Compound & Theory & Remark & Result \\
\hline
a-Al2O3 with a largely disordered Au3Nb overlayer, with 7 O/nm² at the interface & r²SCAN & a learned potential made the glass & vacuum work function of the separated metal slab 5.463 eV \\
a-Al2O3 with a crystalline Ta3AlC4 overlayer, with 4.5 O/nm² at the interface & r²SCAN & a learned potential made the glass & vacuum work function of the separated metal slab 4.892 eV \\
crystalline Mo3W on amorphous Al2O3 with 7 O/nm² between them & r²SCAN & a learned potential made the glass & vacuum work function of the separated metal slab 5.429 eV; unrelaxed Wad 1.905 J m-2 \\
a-HfSiO4 with a largely disordered BaCr overlayer, with 2 O/nm² at the interface & r²SCAN & a learned potential made the glass & vacuum work function of the separated metal slab 2.317 eV; unrelaxed Wad 2.525 J m-2 \\